{"formula": "Y2Pd4InSn", "sg": "P-3m1", "xc": "r2SCAN meta-GGA", "remark": "metallic, and in good metals electrons carry most of the heat", "bulk-to-shear modulus ratio": 2.89, "longitudinal acoustic velocity [km s⁻¹]": 4.36, "sound velocity vT (shear mode) [km s⁻¹]": 2.12, "mean sound speed [km s⁻¹]": 2.39, "TD [K]": 261, "theoretical minimum κL [W/m·K]": 0.65}
{"formula": "Al2AuNi3Zr2", "sg": "P3m1", "xc": "r2SCAN meta-GGA", "remark": "metallic, and in good metals electrons carry most of the heat", "bulk-to-shear modulus ratio": 2.10, "longitudinal acoustic velocity [km s⁻¹]": 5.63, "sound velocity vT (shear mode) [km s⁻¹]": 3.04, "mean sound speed [km s⁻¹]": 3.39, "TD [K]": 406, "theoretical minimum κL [W/m·K]": 1.1}
{"formula": "La2Si3Zn", "sg": "Fmmm", "xc": "r2SCAN meta-GGA", "remark": "metallic, and in good metals electrons carry most of the heat", "bulk-to-shear modulus ratio": 1.35, "longitudinal acoustic velocity [km s⁻¹]": 5.68, "sound velocity vT (shear mode) [km s⁻¹]": 3.47, "mean sound speed [km s⁻¹]": 3.83, "TD [K]": 408, "theoretical minimum κL [W/m·K]": 0.90}
{"formula": "BaSi2TeO8", "sg": "C2/m", "xc": "r2SCAN meta-GGA", "bulk-to-shear modulus ratio": 1.45, "longitudinal acoustic velocity [km s⁻¹]": 5.52, "sound velocity vT (shear mode) [km s⁻¹]": 3.31, "mean sound speed [km s⁻¹]": 3.66, "TD [K]": 451, "theoretical minimum κL [W/m·K]": 1.2}
{"formula": "BrH2O6RbSe2Zn", "sg": "P2/c", "xc": "r2SCAN meta-GGA", "bulk-to-shear modulus ratio": 1.91, "longitudinal acoustic velocity [km s⁻¹]": 3.45, "sound velocity vT (shear mode) [km s⁻¹]": 1.91, "mean sound speed [km s⁻¹]": 2.13, "TD [K]": 250, "theoretical minimum κL [W/m·K]": 0.63}
{"formula": "Na2CN2 (disodium cyanamide)", "sg": "C2/m", "xc": "r2SCAN meta-GGA", "bulk-to-shear modulus ratio": 1.98, "longitudinal acoustic velocity [km s⁻¹]": 5.96, "sound velocity vT (shear mode) [km s⁻¹]": 3.27, "mean sound speed [km s⁻¹]": 3.65, "TD [K]": 465, "theoretical minimum κL [W/m·K]": 1.3}
{"formula": "CaGe2Pd4Y", "sg": "P-6m2", "xc": "r2SCAN meta-GGA", "remark": "metallic, and in good metals electrons carry most of the heat", "bulk-to-shear modulus ratio": 2.34, "longitudinal acoustic velocity [km s⁻¹]": 4.34, "sound velocity vT (shear mode) [km s⁻¹]": 2.26, "mean sound speed [km s⁻¹]": 2.53, "TD [K]": 284, "theoretical minimum κL [W/m·K]": 0.70}
{"formula": "K4P2S6", "sg": "P21/c", "xc": "r2SCAN+rVV10", "bulk-to-shear modulus ratio": 1.78, "longitudinal acoustic velocity [km s⁻¹]": 3.83, "sound velocity vT (shear mode) [km s⁻¹]": 2.17, "mean sound speed [km s⁻¹]": 2.42, "TD [K]": 240, "theoretical minimum κL [W/m·K]": 0.51}
{"formula": "Td-niobium iridium tetratelluride", "xc": "r2SCAN+rVV10", "remark": "metallic, and in good metals electrons carry most of the heat", "bulk-to-shear modulus ratio": 1.99, "longitudinal acoustic velocity [km s⁻¹]": 2.84, "sound velocity vT (shear mode) [km s⁻¹]": 1.56, "mean sound speed [km s⁻¹]": 1.74, "TD [K]": 173, "theoretical minimum κL [W/m·K]": 0.37}
{"formula": "LaMg5Ni", "sg": "Cmcm", "xc": "r2SCAN meta-GGA", "remark": "metallic, and in good metals electrons carry most of the heat", "bulk-to-shear modulus ratio": 1.74, "longitudinal acoustic velocity [km s⁻¹]": 4.93, "sound velocity vT (shear mode) [km s⁻¹]": 2.82, "mean sound speed [km s⁻¹]": 3.13, "TD [K]": 331, "theoretical minimum κL [W/m·K]": 0.74}
{"formula": "CuGa2Ni9", "sg": "P4/mmm", "xc": "r2SCAN meta-GGA", "remark": "metallic, and in good metals electrons carry most of the heat", "bulk-to-shear modulus ratio": 2.37, "longitudinal acoustic velocity [km s⁻¹]": 5.87, "sound velocity vT (shear mode) [km s⁻¹]": 3.05, "mean sound speed [km s⁻¹]": 3.41, "TD [K]": 457, "theoretical minimum κL [W/m·K]": 1.3}
{"formula": "C10H8Ag3ClN2O4S2", "sg": "C2/c", "xc": "r2SCAN+rVV10", "bulk-to-shear modulus ratio": 3.95, "longitudinal acoustic velocity [km s⁻¹]": 3.15, "sound velocity vT (shear mode) [km s⁻¹]": 1.37, "mean sound speed [km s⁻¹]": 1.55, "TD [K]": 203, "theoretical minimum κL [W/m·K]": 0.63}
{"formula": "ZrSnF6", "sg": "P2/c", "xc": "r2SCAN+rVV10", "bulk-to-shear modulus ratio": 1.86, "longitudinal acoustic velocity [km s⁻¹]": 4.15, "sound velocity vT (shear mode) [km s⁻¹]": 2.32, "mean sound speed [km s⁻¹]": 2.58, "TD [K]": 323, "theoretical minimum κL [W/m·K]": 0.87}
{"formula": "Bi2Ca2ORa2", "sg": "I4/mmm", "xc": "r2SCAN+rVV10", "bulk-to-shear modulus ratio": 1.57, "longitudinal acoustic velocity [km s⁻¹]": 3.20, "sound velocity vT (shear mode) [km s⁻¹]": 1.88, "mean sound speed [km s⁻¹]": 2.08, "TD [K]": 194, "theoretical minimum κL [W/m·K]": 0.38}
{"formula": "AgBa4Rh2Zn", "sg": "P-6m2", "xc": "r2SCAN+rVV10", "remark": "metallic, and in good metals electrons carry most of the heat", "bulk-to-shear modulus ratio": 4.51, "longitudinal acoustic velocity [km s⁻¹]": 2.32, "sound velocity vT (shear mode) [km s⁻¹]": 0.96, "mean sound speed [km s⁻¹]": 1.08, "TD [K]": 97, "theoretical minimum κL [W/m·K]": 0.21}
{"formula": "Cu5Sc4Ti", "sg": "P4/mmm", "xc": "r2SCAN meta-GGA", "remark": "metallic, and in good metals electrons carry most of the heat", "bulk-to-shear modulus ratio": 2.37, "longitudinal acoustic velocity [km s⁻¹]": 5.38, "sound velocity vT (shear mode) [km s⁻¹]": 2.79, "mean sound speed [km s⁻¹]": 3.13, "TD [K]": 366, "theoretical minimum κL [W/m·K]": 0.94}